Within LDA, wurtz-stannite CdLi2S4Sn (+3.6% biaxial strain in (001), no Poisson relaxation) is found to have a hole effective mass (harmonic mean over directions) of 0.571 m_0.